{"formula": "ReFe2Al", "sg": "F-43m", "case": "on the lattice of MnFe2Al", "xc": "SCAN", "remark": "doubtful", "mean density of states in a window of roughly ±0.2 eV centred on EF [states/eV per atom]": 0.976, "mean magnitude of the group velocity on the Fermi surface [10⁵ m/s]": 2.455, "spin polarization near the Fermi level [%]": 21.46, "largest local spin magnetic moment μ_spin [μB]": 2.215}
{"formula": "Ni3P2 (nickel phosphide)", "sg": "P-4m2", "xc": "optB88-vdW", "mean density of states in a window of roughly ±0.2 eV centred on EF [states/eV per atom]": 0.740}
{"formula": "Ag-Cu-Co-Sn compound AgCu4CoSn2", "sg": "Pmm2", "xc": "r²SCAN", "remark": "doubtful: the cells may be in different spin or electronic states, so their differences needn't come from the stated change", "mean density of states in a window of roughly ±0.2 eV centred on EF [states/eV per atom]": 0.474, "spin polarization near the Fermi level [%]": -45.13, "largest local spin magnetic moment μ_spin [μB]": 1.660}
{"formula": "Ti-W-Al compound Ti2WAl2", "sg": "C2/m", "case": "(001)-plane biaxial strain: +2.4%", "xc": "optB88-vdW", "mean density of states in a window of roughly ±0.2 eV centred on EF [states/eV per atom]": 0.809}
{"formula": "RuAgP (ruthenium silver phosphide)", "sg": "F-43m", "xc": "LDA", "mean density of states in a window of roughly ±0.2 eV centred on EF [states/eV per atom]": 0.510, "mean magnitude of the group velocity on the Fermi surface [10⁵ m/s]": 5.818}
{"formula": "Rh-Fe compound Rh5Fe", "sg": "P4/mmm", "xc": "r²SCAN", "remark": "not the ground state", "mean density of states in a window of roughly ±0.2 eV centred on EF [states/eV per atom]": 1.220, "spin polarization near the Fermi level [%]": -1.61, "largest local spin magnetic moment μ_spin [μB]": 3.055}
{"formula": "KNi2Se2", "sg": "I4/mmm", "xc": "vdW-DF-cx", "mean density of states in a window of roughly ±0.2 eV centred on EF [states/eV per atom]": 1.117}
{"formula": "Hf5C4As", "sg": "Immm", "xc": "HISS", "mean density of states in a window of roughly ±0.2 eV centred on EF [states/eV per atom]": 0.118}